Simulation summary

4H-SiC, fluorine substitutional on carbon next to a nitrogen substitutional on carbon, 4H polytype, charge +1, spin 1/2, on the hexagonal site of C and the quasi-cubic site of C, about C1 symmetry, nucleus: C with 4 Si at 1.88 to 1.91 Å, 4.87 Å from the atom with the most spin by HSE (remark: this charge is never the stable one) → ¹³C hyperfine A-tensor eigenvalue closest to zero 23.1 MHz, principal ¹³C hyperfine coupling constant of intermediate magnitude 23.3 MHz, largest-magnitude principal value of the ¹³C hyperfine tensor 33.6 MHz, core-polarization correction to the ¹³C Fermi-contact hyperfine coupling -3.28 MHz